Calculated properties

## a (001) superlattice of rutile TiO2 and GeO2, 1 and 3 cation planes in turn, stress-free
DFT (PBEsol) results
remark: not checked against measurements
formation energy from 0.25 rutile TiO2 and 0.75 rutile GeO2: 72.7 meV per formula unit